Computed values

| formula | space group | system | method | result | experimental value |
|---|---|---|---|---|---|
| natisite-type lithium titanosilicate | - | - | r²SCAN | density 3.11 g/cm³; energy above competing phases -16 meV/atom; cohesive energy 5.92 eV/atom | - |
| Sr3Zn2As2Se2 | R-3m | (10-17) surface | r2SCAN+rVV10 | surface energy 0.52 J/m² | - |
| γ-magnesium orthogermanate | - | - | HSE06 | theoretical least direct gap 5.25 eV; theoretical band gap with spin-orbit coupling 5.24 eV; density 4.39 g/cm³; energy above competing phases -14 meV/atom | density 4.389 g/cm³ (spinel, single crystal, 298 K); Mg2GeO4 (spinel, Fd-3m): optical gap 5.1 eV (film, spectroscopic ellipsometry) |
| Pt4Zn11Al | P4/mmm | - | r²SCAN | theoretical band gap 0.00 eV | - |
| LaF3 | P63/mmc | - | r2SCAN+D4 | shear modulus 30 GPa; Young's modulus 83 GPa | LaF3 (P-3c1): shear modulus 46 GPa, Young's modulus 120 GPa |
| trigonal Cu18 Ga8 In9 O36 Tl1 | P-3m1 | - | r²SCAN | volume 12.5 Å³ per atom | - |
| monoclinic Sm2(O2)(SeO3)2·2H2O | P21/c | - | r2SCAN+rVV10 | bulk modulus 35 GPa | - |
| monoclinic B1 Cu1 F6 | P21/c | - | HSE06 | theoretical band gap 2.55 eV | - |